Simulation summary

formula  system  theory  mean length of the stretching bonds [Å]
α-cristobalite SiO₂(101) surface with 4.9 single silanol groups per nm²  band of the Si-O stretch of OH bonded to Hf and Si (mixed with the motion of the slab's own bonds; one mode per cell) at the reacting site before the step Hf-O-H* + HfCl4 → Hf-O-HfCl3* + HCl (earlier: HfCl4 binds at O-H and loses Cl as HCl, then H2O replaces the grafted group's Cl with OH, releasing HCl (three times)), in-plane cell area of 1.6 nm²  rev-vdW-DF2  1.682